First-principles data

At the r2SCAN+rVV10 level, the PtSi(101)/AlInAs2(100) [zincblende (110)] interface shows a shortest interfacial contact distance of 2.40 angstrom and an interfacial dipole of 0.45 eV. According to r2SCAN+rVV10, the MnPd(101)/Mg2V2O7(001) interface has a shortest interfacial contact distance of 1.95 angstrom and an interfacial dipole of 0.24 eV.